Q: What does PW91 give for trigonal HfNb5CN5 in No. 156 (under an applied pressure of 8 GPa)?
A: The calculated band-gap energy is 0.00 eV.

Q: What does LDA give for CdZnIn4O8 in F-43m (remark: doubtful)?
A: The hole effective mass (harmonic mean over directions) is 3.636 m_0.

Task: estimate the PBE+D3(BJ) result for InGaS2 in P-6m2 (-3% uniaxial strain along [0001]) (remark: doubtful).
Answer: static dielectric constant ε0 9.9

Task: estimate the MACE-MPA-0 (machine-learned potential) result for HfZr4TiN6 in Cm (-1.2% biaxial strain in the (100) plane).
Answer: ΔE vs. the undeformed cell 4.853 meV atom⁻¹ and mean in-plane stress σ∥ (positive = tensile) -5.669 GPa

Task: estimate the r2SCAN result for PtPd3Ge2Si2 in Pm (at 4 GPa).
Answer: largest Pt–ligand distance in the first coordination shell 2.933 Å and volume change -2.413 %

When Cd4GeS6 (Cc) is measured, the band gap is 2.49 eV (single crystal, direct, photocurrent quantum yield spectra).
Q: What does LDA give for monoclinic Cd4GeS6 in No. 9?
A: The calculated band-gap energy is 1.18 eV.

Q: What does PBEsol give for orthorhombic BaPbZr2O6 in No. 25 (+3% isotropic strain within the (100) plane)?
A: The ΔE vs. the undeformed cell is 19.01 meV atom⁻¹ and the mean in-plane stress σ∥ (positive = tensile) is 6.398 GPa.

Task: estimate the PBEsol result for tetragonal In3O4Cl in No. 123.
Answer: volumetric mass density 5.989 g/cc, mean nearest-neighbour (NN) spacing 2.278 Å, a 3.836 Å, lattice parameter c 8.364 Å and mean distance between the In site and its first-shell neighbors 2.204 Å

Task: estimate the r2SCAN result for monoclinic In5GaSb6 in No. 12 (applied [010]–[001] shear of +1.2%).
Answer: ΔE vs. the undeformed cell 0.177 meV atom⁻¹ and shear stress 0.161 GPa

Q: What does LDA give for orthorhombic Na9Ga4 in No. 63 (+3% isotropic strain within the (001) plane) (remark: doubtful)?
A: The density of states N(E) averaged over approximately EF ± 0.4 eV is 0.390 states/eV per atom.

Q: What does SevenNet-0 (machine-learned potential) give for hexagonal Zn4InAlO7 in No. 194?
A: The atomic volume is 12.0 Å^3/atom.

Task: estimate the SevenNet-l3i5 (machine-learned potential) result for NiAs-type CrTe in P63/mmc (-2.4% biaxial strain in the (11-20) plane).
Answer: ΔE vs. the undeformed cell 5.727 meV atom⁻¹ and mean in-plane stress σ∥ (positive = tensile) -1.655 GPa